Zn2Ti3O8 (C2/m) by r²SCAN => frequency of the strongest IR mode 204 cm⁻¹, integrated molar absorption coefficient of the strongest IR band 4789 km/mol, infrared intensity sum 17163 km/mol, highest polar longitudinal optical phonon frequency 751 cm⁻¹
Ge4As2Te7 (R-3m) by HSE06+SOC => intrinsic charge-carrier density (ni, 300 K) 1.2e+17 cm⁻³, intrinsic charge-carrier density (ni, 600 K) 3.4e+18 cm⁻³, intrinsic charge-carrier density (ni, 900 K) 1.7e+19 cm⁻³
TaInO3 (#12) by r²SCAN => Ta–O nearest-neighbor distance 1.86 angstrom, In–O nearest-neighbor distance 2.25 angstrom
PbSe2 (lead diselenide) (#140), positive charge carriers (holes) by r2SCAN+SOC (remark: The undoped crystal's own electrons and holes change the coefficient by 10 μV/K or more up to 10²⁰ per cm³ at 300 K, up to 10²⁰ at 600 K and up to 10²⁰ at 900 K, and the second set's often at heavier doping and lower temperature too. Those values, of which some even have their sign reversed, hang on the overlap, and on giving electrons and holes the same relaxation time. r2SCAN can close a real gap. HSE06 gives these bands no gap) => maximum power factor divided by relaxation time at 600 K with a Seebeck coefficient magnitude of at least 100 μV/K 19 ×10¹⁰ W/(m K² s), maximum power factor divided by relaxation time at 900 K with a Seebeck coefficient magnitude of at least 100 μV/K 37 ×10¹⁰ W/(m K² s)